First-principles data

LaZrBi (I4/mmm) / DFT-PBEsol / cell volume per atom 28.3 Å3/atom
IrZnSn (F$\bar{4}$3m) / DFT-r2SCAN / cell volume per atom 19.0 Å3/atom
Ba$_2$Pt(0 1 0) slab (Cmcm) / DFT-PBE / surface formation energy 0.24 J/m^2
BaAl$_2$ (Fd$\bar{3}$m) / DFT-PBE / E$_f$ -0.22 eV atom⁻¹
CdI2-type RhTe$_2$(0001) slab / RPBE / RPBE ΔE$_{ads}$(*O) 2.07 eV / OH adsorption energy (RPBE) 0.89 eV / ΔE_O* − ΔE_OH* from RPBE 1.18 eV
Hg$_3$SiO$_2$F$_6$ (P$\bar{3}$m1) / HSE06+D3 / cell volume per atom 15.6 Å3/atom
CoPt$_4$CuAl$_2$ (I4/mmm) / DFT-r2SCAN / magnetic moment 0.00 μB/atom
Si: the Si(001) surface with 1 Ge, 1 P and 3 H added, structure faa519 / DFT-r2SCAN / energy change from the start -2.72 eV